Calculated properties

DFT-r2SCAN run on Ce2SnO2 [I4/mmm] finished: plasma energy = 2.46 eV, √⟨v_F²⟩ = 3.16 ×10⁵ m/s, product of resistivity and mean free path = 34.8 ×10⁻¹⁶ Ω m², plasma frequency along the direction where it is lowest = 0.54 eV, ω_p,max = 2.99 eV, best-axis ρλ = 24.3 ×10⁻¹⁶ Ω m²